When atomic boron adsorbed on the silicon-terminated (111) surface of NiSi2 (2.0 B atoms/nm², most stable site) is calculated with rev-vdW-DF2, the signed vertical distance of B above the clean slab's top atoms is 0.90 Å, the distance between B and the closest Ni atom is 2.06 Å, the distance between B and the closest Si atom is 2.09 Å and the q_Bader(B) is -0.84 e.

When an O atom (bonded to 3 Ga at 1.81 to 1.89 Å) in amorphous InGaO_x (In/Ga = 1/5) (defect-free, quenched sample 3) is calculated with HSE06 on r²SCAN geometries (remark: such values missed their lab check; a learned potential made the glass), the ¹⁷O C_Q is 5.97 MHz.

When the reaction Mg-O + NH3 → Mg-NH2 + H-O of one molecule with one Mg-O bond in amorphous CaMgSi2O6 (at one 1.99 Å bond picked as typical, with the attacked Mg bonded to 5 O, and the leaving O to 1 Si, 1 Mg and 1 Ca at angles of 101° and 114° to the bond) is calculated with PBE0-D3(BJ) on r²SCAN+rVV10 geometries (remark: a learned potential made the glass; the product is barely a minimum), the theoretical gamma-point energy gap of the simulation cell at the TS geometry is 6.12 eV and the theoretical Γ-point electronic gap of the cell in the reaction's final state is 5.96 eV.

We ran RPBE//r²SCAN+rVV10 on the reaction Ga* + 3 F* + 2 NH3(g) → Ga vacancy + GaF3(NH3)2(g) at a top Ga atom (originally bonded to 5 F) on amorphous GaF3 (1.39 nm² cell) (remark: not checked against measurements; one site of one small amorphous model) and found that its overall energy of reaction per atom etched is -0.24 eV.

When an added Sb atom in a-Si3N4 (mean over cells' lowest sites) is calculated with DFT (r2SCAN) (remark: not checked against measurements; a learned potential made the glass; charge or spin leaves the guest in some cells; the guest binds to a flaw of the glass in some cells), the (0/+) defect level above the top of the valence band is 1.62 eV.

We ran HSE06 at r²SCAN's lattice on the Va_N-B_Ga complex in GaN (charge +1, C3v symmetry) and found that its average distance between the defect B atom and 3 neighboring N atoms is 1.529 Å.

When the H_i-F_O complex in cubic Y2O3 (charge -1, spin 1/2, about C1 symmetry, nucleus: Y with 5 O at 2.20 to 2.34 Å and 1 F at 2.35 Å, with the most spin) is calculated with r²SCAN on HSE06 geometries, the local spin population from Voronoi analysis is 0.202 electrons.

When the third transition state in the aqueous cleavage of the Ge-O bond of Ge(OH)F2-OGe(OH)3 (a cluster model of GeO2) by HF2⁻ (3 further explicit waters, etchant at 1 mol/L, associative path; at this point: Ge-O breaks) is calculated with B3LYP-D4/C-PCM, the germanium–oxygen separation along the bond to the leaving group is 1.809 Å and the imaginary frequency magnitude is 73 cm-1.

We ran HISS on an O vacancy near the interface of HfO2/SiO2 on Si(001) (model 2) (0.3 Å into the amorphous HfO2 from interface 3, the second interface of SiO2 with HfO2, at a site bonded to 3 Hf, Fermi level at the VBM of Si, against O2 molecules) (remark: one site in one model; the defect moves or rebonds away from this site; not converged with the cell's size; a lower structure may be missing; not checked against measurements) and found that its formation energy of the +2 charge state is 2.82 eV.

When an O atom (bonded to 3 Ga; 3.25 Å from the defect) at an O vacancy with one H 3.9 Å away (charge -1; as H on metal; the missing O was bonded to 2 Ga and 2 Zn; the metals nearest to the vacant site are Ga at 1.4 Å, Ga at 1.7 Å, Ga at 2.1 Å, Ga at 3.0 Å and Ga at 3.6 Å) in amorphous GaZnO_x (Ga/Zn = 5/1) is calculated with DFT (r2SCAN) (remark: such values missed their lab check; a learned potential made the glass; metals trap two of the electrons; the sign means little, as η is near 1), the ¹⁷O C_Q is -4.25 MHz and the quadrupolar asymmetry parameter ηQ is 0.90.

When interstitial hydrogen in amorphous indium tin zinc oxide (In:Sn:Zn = 3:1:2) is calculated with DFT (r2SCAN) (remark: a learned potential made the glass; not checked against measurements), the standard deviation over sites of the lowest single-hop barrier for proton transfer to another O, charge +1 is 0.22 eV.

When hydroxylated monoclinic ZrO2(001) with a bridging OH coverage of 7.5 per nm², in which 1.9 OH per nm² have been replaced by Br (1.07 nm² cell) is calculated with HSE06//r²SCAN+rVV10, the change in vacuum level on surface modification, aligned to the potential in the slab interior is 0.61 eV.

When AlH2(N(CH3)2) adsorbed on Al-terminated NiAl(100) is calculated with r²SCAN+rVV10//rev-vdW-DF2 (remark: the same calculation in rev-vdW-DF2 missed its lab check), the adsorption energy (negative values indicate binding) is -3.47 eV and the formation energy referenced to solid Al and gas-phase CH4, NH3 and H2 is -0.72 eV.

When the Zr_Ga-C_O complex in beta-Ga2O3 (charge -1, on the Ga site with 6 O at 1.94 to 2.08 Å and the O site with 4 Ga at 1.87 to 2.08 Å, atom: C with 3 Ga at 1.86 to 1.98 Å and 1 Zr at 2.10 Å, part of the defect) is calculated with r²SCAN ΔSCF (remark: such values missed their lab check; less sure, as charge may have moved towards the hole), the ΔEB(C 1s) relative to C_i (q = +4) is -11.72 eV and the C 1s XPS shift due to final-state effects (referenced to interstitial carbon in the +4 charge state) is -1.23 eV.

When Zn_C in zinc-blende SiC (charge +4, Zn relaxed off the site, like an interstitial beside a vacancy) is calculated with r²SCAN + T-matrix (remark: not checked against measurements; the defect's scattering is probably a little low; a charged defect's resonance can depend on the cell's size), the lowest phonon scattering resonance frequency (sharp or broad) from phase-shift analysis is 3.4 THz.

We ran a collision-limit estimate on PBE0-D3(BJ) on the gas-phase reaction AlMeCl2(AsH3) → AlMeCl2 + AsH3 (remark: not checked against measurements) and found that its log10(k∞,max/s⁻¹) at 200 °C is 11.5 and its log10(k∞,max/s⁻¹) at 300 °C is 12.6.

We ran r²SCAN+rVV10//rev-vdW-DF2 on the reaction Ti(N(CH3)2)2Cl2* → Ti(CH3NCH2)(N(CH3)2)Cl2* + H* on Al-terminated γ-TiAl(110) precovered with 3.7 CH3CH(CH2)CH3 per nm² (1.37 nm² cell) (remark: the same calculation in rev-vdW-DF2 missed its lab check on clean surfaces' barriers; the barrier may be too high, as the path starts above the reactants' lowest state; the surface itself rearranges; the energy of spin polarization is rev-vdW-DF2's; the layer rearranges into a higher form than its reference, and a lower one may exist; may include a further rebuilding of the surface; the slab's lower magnetic state isn't used) and found that its transition-state energy referenced to the vapor-phase reactant is 1.57 eV.

When the gas-phase protolysis SiH(N(CH3)2)3 + HBr → SiBr(N(CH3)2)3 + H2 is calculated with transition-state theory with Eckart tunneling on ωB97M-V//ωB97X-D3(BJ) (remark: this method missed its lab check on rates), the decadic logarithm of the reaction rate constant in cm³ per molecule per second at 100 °C in the high-pressure limit is -27.1, the decadic logarithm of the reaction rate constant in cm³ per molecule per second at 200 °C in the high-pressure limit is -24.1, the decadic logarithm of the reaction rate constant in cm³ per molecule per second at 300 °C in the high-pressure limit is -22.1 and the decadic logarithm of the reaction rate constant in cm³ per molecule per second at 400 °C in the high-pressure limit is -20.7.

We ran HSE06 on r²SCAN geometries on an In atom (bonded to 6 O; 3.78 Å from the defect) at an O vacancy with one H 2.9 Å away (charge -1; as H on metal; the missing O was bonded to 2 In, 1 Ga and 1 Zn; the metals nearest to the vacant site are Ga at 1.6 Å, In at 1.9 Å, Zn at 2.3 Å, In at 2.3 Å and Zn at 3.0 Å) in amorphous In-Ga-Zn oxide (In:Ga:Zn = 2:1:1) (remark: such values missed their lab check, which had only other elements; a learned potential made the glass; it may ionize in a larger cell; metals trap two of the electrons, and in HSE06 such forms are almost never as stable as charge +1) and found that its ¹¹⁵In quadrupole coupling C_Q (eQV_zz/h) is -234 MHz.

When an O atom (bonded to 2 In and 2 Ga at 1.89 to 2.32 Å) in non-crystalline In–Ga–Zn oxide with [In]:[Ga]:[Zn] = 1:3:2 (defect-free, quenched sample 6) is calculated with HSE06 on r²SCAN geometries (remark: such values missed their lab check; a learned potential made the glass), the ¹⁷O C_Q is -3.04 MHz.

We ran DFT (r2SCAN) on Al3Cu2 in P-3m1, #164 (remark: not checked against measurements) and found that its bulk Sharvin conductance per unit area in the [11-20] direction at room temperature is 0.547 ×10¹⁵ S/m².

When an O vacancy near the interface between amorphous SiO2 and monolayer MoS2, SiO2 on top (3.5 Å into the amorphous SiO2 from interface 2, at a site bonded to 2 Si) is calculated with HSE06+D3(BJ) (remark: one site in one model; includes a wider rearrangement of the stack; not converged with the cell's size; this method missed its lab check), the effective correlation energy U (negative for negative-U behavior), charge state +1 is -0.69 eV.

We ran rev-vdW-DF2 on (CH3)2NNH2* dissociation into N(CH3)2* and NH2* on Rh(111) with 3.0 preadsorbed CH2CHCH2 per nm² (1.01 nm² cell) and found that its N···N distance in the TS, breaking bond is 2.44 Å, its rigid-slab imaginary frequency at the first-order saddle point, given as a positive number is 114 cm-1, its Q_ads^TS (Bader, net) is -0.36 e and its ZPVE correction to the forward barrier height is -0.16 eV.

We ran r²SCAN+rVV10 on the band of the O-H stretch of weakly hydrogen-bonded OH bonded to Si (2 modes per cell) at the reacting site after the step O-MoCl4* + SiH4 → O-MoHCl3* + SiH3Cl (earlier: MoCl5 binds at O-H and loses Cl as HCl) on (101)-oriented alpha-cristobalite SiO2 with 4.9 Q3 Si-OH surface sites per nm² (1.6 nm² cell) (remark: not checked against measurements; noisy force constants; the product may have lower forms) and found that its IIR per cell (E ⊥ surface) is 180 km/mol.